When orthorhombic CaMgSe2 (Cmcm, orthorhombic) is calculated with DFT-r2SCAN, the average volume per atom is 25.5 Å³ per atom.

We ran DFT-r2SCAN on trigonal InY2Zn6 (P-3m1, trigonal) and found that its average volume per atom is 18.6 Å³ per atom.